crystal	symmetry	system	method	WF [eV]
Ag2ClF2	No. 70	(001) face, 9.5 Å film	DFT-HSE06	6.79